First-principles data

Within DFT-PBEsol, SnKP (P3m1) is found to have a Debye characteristic temperature from elastic data of 238.6 K.
CaInGaTe2S2 (P1) was studied in DFT-PBEsol, where its Debye characteristic temperature from elastic data equals 182.4 K.
ZnInMgSr (R3m) was studied in DFT-PBEsol, where its Debye characteristic temperature from elastic data equals 230.0 K.
Within DFT-PBEsol, Mg$_2$Ba$_2$Sb$_2$O (P6$_3$/mmc) is found to have a Debye characteristic temperature from elastic data of 253.5 K.
ordered LiSn$_{0.5}$Ge$_{0.5}$Se$_{0.5}$S$_{1.5}$ (Cm) was studied in SevenNet-l3i5 (machine-learned potential), where its Debye characteristic temperature from elastic data equals 219.5 K.
Within PET-OMat-S (machine-learned potential), PbSn$_3$S$_8$ (R-3) is found to have a Debye characteristic temperature from elastic data of 163.2 K.
Within GAM, AuRb$_2$Cl (R-3m) is found to have a Debye characteristic temperature from elastic data of 121.6 K.
Within DFT-PBEsol, Ge9Sn5 (R3m) is found to have a Debye characteristic temperature from elastic data of 267.3 K.
Within MACE-MPA-0+D3(BJ) (machine-learned potential), AuSn$_2$I$_7$ (P-1) is found to have a Debye characteristic temperature from elastic data of 108.0 K.
Within Stillinger-Weber (force field), HgCd$_2$Se$_2$S (Cm) is found to have a Debye characteristic temperature from elastic data of 237.5 K.
Au7Cu (Fmmm) was studied in DFT-PBEsol, where its Debye characteristic temperature from elastic data equals 152.2 K.
Li4IClBr2 (I-4) was studied in SevenNet-l3i5 (machine-learned potential), where its Debye characteristic temperature from elastic data equals 165.6 K.
Within PET-OMAD-S (machine-learned potential), Al$_2$InAs$_3$ (Pmn2$_1$) is found to have a Debye characteristic temperature from elastic data of 303.6 K.
Within DFT-PBEsol, ScCsSe$_2$ (P-3m1) is found to have a Debye characteristic temperature from elastic data of 240.2 K.
ThCdK$_2$S$_4$ (P2/m) was studied in PET-MAD-S 1.6+D3(BJ) (machine-learned potential), where its Debye characteristic temperature from elastic data equals 264.0 K.
HfVTi2N4 (Pmmm) was studied in DFT-PBEsol, where its Debye characteristic temperature from elastic data equals 720.8 K.
Within DFT-PBEsol, ScCsSeTe (R3m) is found to have a Debye characteristic temperature from elastic data of 217.5 K.
Within DFT-PBEsol, Rh2PtGa (P4/mmm) is found to have a Debye characteristic temperature from elastic data of 346.8 K.
SnCdO$_3$ (R3c) was studied in PET-OMat-S (machine-learned potential), where its Debye characteristic temperature from elastic data equals 447.1 K.
Within DFT-HSE06, MgLi$_2$Cl$_2$Br$_2$ (Cmmm) is found to have a Debye characteristic temperature from elastic data of 237.0 K.
Ga6As5Sb (Pmm2) was studied in PET-OMat-S+D3(BJ) (machine-learned potential), where its Debye characteristic temperature from elastic data equals 304.2 K.
YCaS$_2$ (P4/mmm) was studied in DFT-PBEsol, where its Debye characteristic temperature from elastic data equals 449.4 K.
Within DFT-HSE06, ZnPt$_2$Ir (P4/mmm) is found to have a Debye characteristic temperature from elastic data of 322.5 K.
AlB$_2$PAs$_2$ (Imm2) was studied in PET-MAD-S 1.6 (machine-learned potential), where its Debye characteristic temperature from elastic data equals 580.5 K.